First-principles data

| Formula | Case | Functional | Remark | Result |
|---|---|---|---|---|
| gas-phase reaction Ru(cod)(CO)3 → Ru(cod)(CO)2 + CO | cod: 1,5-cyclooctadiene | PBE0-D3(BJ) | this method missed its lab check | DH_298 (bond dissociation enthalpy) 149.3 kJ/mol; reaction entropy at a temperature of 298 K and a pressure of 1 bar 152 J/(mol K) |
| non-crystalline Ga-Zn oxide of metal composition Ga:Zn = 1:2 | Ga atom (neighbours O at 1.79, 1.82 and 1.86 Å; nearest metal Zn at 3.16 Å; 1.85 Å from the defect) with the most spin in its sphere at an O vacancy (charge +1; the missing O was bonded to 1 Ga and 2 Zn; nearest metals Ga at 1.9 Å, Zn at 2.2 Å, Zn at 2.3 Å, Zn at 3.3 Å and Zn at 3.4 Å) | r2SCAN | not checked against measurements; a learned potential made the glass; this method's Ga and In couplings were 30 to 70% too small in two measured radicals; the isotropic part lacks core polarization; this form is never the stable one in HSE06 | isotropic average Tr(A)/3 of the ⁶⁹Ga hyperfine tensor 1394 MHz; smallest-magnitude principal value of the ⁶⁹Ga hyperfine tensor 1332 MHz; intermediate-magnitude principal component of the gallium-69 hyperfine interaction 1334 MHz; ⁶⁹Ga hyperfine tensor eigenvalue of greatest magnitude 1516 MHz |
| gas-phase reaction Al(CH3)ClF → AlClF + CH3 | - | optB88-vdW//PBE0-D3(BJ) | not checked against measurements | ΔH_rxn at 298 K 329.9 kJ/mol |
| ferroelectric LiNbO3 | interstitial phosphorus atom (P_i) | r²SCAN with HSE06 band edges + a polaron self-interaction correction | a lower state may be missing; the host's gap is unsure | charge-state transition level (3+/2+) referenced to the VBM 4.28 eV; charge-state transition level (3+/2+) under the CBM 0.75 eV |